With PBEsol, we obtain for ordered In₀.₂₅Al₀.₇₅As (010) (#8) (10.2 Å thick layer) a mean nearest-neighbor separation of 2.465 Å, a separation of the film's two opposite outermost atomic planes of 8.919 Å and a shortest interatomic contact of 2.418 Å.

Calculations on the (100) surface of In5P2As2Sb (Imm2) (8.7 Å film) with PBE yield a mean nearest-neighbor separation of 2.621 Å, a separation of the film's two opposite outermost atomic planes of 7.705 Å and a shortest interatomic contact of 2.549 Å.

Calculations on YAgPb (101̄0) (#189) (13.1 Å thick layer) with PBE yield a mean nearest-neighbor separation of 3.006 Å, a separation of the film's two opposite outermost atomic planes of 11.57 Å and a shortest interatomic contact of 2.869 Å.

Calculations on the (100) surface of ZrO2 (P42/nmc) (5.3 Å film) with LDA yield a mean nearest-neighbor separation of 2.072 Å, a separation of the film's two opposite outermost atomic planes of 3.669 Å and a shortest interatomic contact of 2.035 Å.